Calculated properties

| crystal | case | functional | remark | shortest bond length O-Al [Å] | longest bond length O-Al [Å] | bond length O-Zn (to the adsorbate) [Å] |
|---|---|---|---|---|---|---|
| bare, unpassivated amorphous Al2O3 | surface O atom (bonded to 2 Al, and to Zn of the adsorbate; 0.3 Å below the adsorbate-free surface's top heavy atom) beside intact adsorbed ZnEt2, coverage 0.90 per nm² | r2SCAN+rVV10 | one small patch, and a learned potential made the glass; at best metastable, as a reacted form is lower; a bond of the surface opens | 1.71 | 1.86 | 2.07 |